| Crystal | System | Theory | Remark | Bulk-to-segregation-site energy difference for the solute, substitutional in bulk RhAl as reference (negative = exothermic segregation) [eV] |
|---|---|---|---|---|
| substitutional Ti on the Rh site at the Σ3 (111)[1-10] symmetric tilt grain boundary of CsCl-type RhAl | substitutional at the most compressed Rh site, one solute per 0.61 nm² | r2SCAN | not checked against measurements | -0.86 |